compound & symmetry & system & method & remark & result \\
\hline
ThRhAs & F-43m & - & MACE-MPA-0 (machine-learned potential) & - & longitudinal wave speed c_L in a polycrystal 4.275 km s⁻¹; v_t (polycrystal) 1.905 km s⁻¹; Θ_D (elastic) 227.4 K \\
PtS2 & P63mc & - & r²SCAN+rVV10 & - & G_Hill 30.59 GPa; Young's modulus (Voigt–Reuss–Hill average) 76.55 GPa; second-order elastic constant C11 188.5 GPa; second-order elastic constant C12 65.00 GPa; second-order elastic constant C13 22.16 GPa \\
Nb2GaC & R-3m & - & HSE06 hybrid DFT & - & bulk modulus K 176 GPa \\
Ba2Pd2Ag & C2/c & - & GGA-PBEsol & - & D(E) averaged from about 0.2 eV below to about 0.2 eV above E_F 0.445 states/eV per atom; G_Hill 18.41 GPa; Young's modulus (Voigt–Reuss–Hill average) 49.33 GPa; ν_H 0.339; longitudinal wave speed c_L in a polycrystal 3.127 km s⁻¹; v_t (polycrystal) 1.542 km s⁻¹ \\
CaZnBiSb & I4/mmm & +1% (100) biaxial strain, out-of-plane dimension fixed & r2SCAN meta-GGA & - & D(E) averaged from about 0.2 eV below to about 0.2 eV above E_F 0.126 states/eV per atom; strain energy E_s 1.508 meV atom⁻¹; mean in-plane stress σ_∥ (positive = tensile) 0.857 GPa \\
TiAgAl3 & P3m1 & external pressure of 20 GPa & HSE06 hybrid DFT & - & D(E) averaged from about 0.2 eV below to about 0.2 eV above E_F 0.393 states/eV per atom \\
Ni4Cu5In3 & P3m1 & - & HSE06 hybrid DFT & - & D(E) averaged from about 0.4 eV below to about 0.4 eV above E_F 0.333 states/eV per atom \\
Al5As4Sb & I-4 & ε_[001] = +0.75%, uniaxial & PET-MAD-S 1.6 (machine-learned potential) & - & strain energy E_s 0.317 meV atom⁻¹; σ (uniaxial, tension positive) 0.532 GPa \\
Ti3Ru & P4/mmm & - & HSE06 hybrid DFT & - & theoretical band gap E_g 0.00 eV \\
VRuFe2 & P4/mmm & - & GGA-PBEsol & - & orbital contribution to the magnetic moment of the most magnetic element 0.039 Bohr magnetons \\
CrMoCN & P3m1 & +2% biaxial strain in the (0001) plane, other dimensions held & GGA-PBEsol & - & average nearest-neighbor distance 2.092 Å; minimum first-shell distance around N 2.077 Å; longest N–neighbour distance in the first coordination sphere 2.175 Å \\
MgAg2MnO4 & P2/m & - & HSE06 hybrid DFT & - & theoretical band gap E_g 1.47 eV \\
C6H18Cr2N12 & R-3 & - & PBEsol+SOC & - & maximum local spin moment 2.910 Bohr magnetons; maximum absolute site-resolved orbital moment m_orb 0.025 Bohr magnetons \\
Ni3Sn4 & C2/m & - & r²SCAN+rVV10 & doubtful: the average over energy may be far from the value at the Fermi level itself, and can even change the other way & D(E) averaged from about 0.2 eV below to about 0.2 eV above E_F 0.388 states/eV per atom \\
Mo2TaS6 & C2/m & - & HSE06 hybrid DFT & - & theoretical band gap E_g 0.00 eV \\
GaBN2 & P-6m2 & at 1 GPa & HSE06+D3 & - & theoretical band gap E_g 2.60 eV \\
TcCuF6 & R-3 & - & GGA-PBEsol & - & volume 12.4 Å3/atom \\
YFe2GeP & I4mm & - & DFT-LDA & - & D(E) averaged from about 0.2 eV below to about 0.2 eV above E_F 0.569 states/eV per atom \\
SnGe5 & P21/m & +1% biaxial strain in the (001) plane & HSE06 hybrid DFT & - & theoretical band gap E_g 0.00 eV \\
Ta4Os & I4/m & - & r2SCAN meta-GGA & - & volume 17.1 Å3/atom \\
Ti4MnCo & Cmmm & - & MACE-MPA-0 (machine-learned potential) & - & volume 14.3 Å3/atom \\
MnPdNi4 & F-43m & ↑↑↓↓ spin order & BEEF-vdW & - & D(E) averaged from about 0.4 eV below to about 0.4 eV above E_F 1.457 states/eV per atom; maximum local spin moment 3.924 Bohr magnetons; energy difference ΔE with respect to the FM-initialised solution 73.55 meV per Mn atom \\
C2Cl4N3As & Cmcm & - & r²SCAN+D3(BJ) & doubtful & harmonic mean of the directional hole effective masses 1.927 mₑ \\
In4GaB2P7 & Imm2 & - & HSE12 & - & threshold energy for strong absorption (10 per micrometer) 2.918 eV; reflectivity R(λ = 589 nm) 29.64 %; real refractive index (589 nm) 3.388; absorption index k at 589 nm 0.077; real refractive index (193 nm) 2.220; absorption index k at 193 nm 3.107 \\